Calculated properties

compound; symmetry; case; theory; extinction ratio of the wire-grid polarizer at 225 nm [dB]; transmittance of the wire-grid polarizer at 225 nm [%]
MgGa2N2; R-3m, no. 166; gap: HSE06, wavelength: 225, period: 100, width: 30, height: 150; Meep, on r2SCAN with the gap of HSE06; 33.8; 28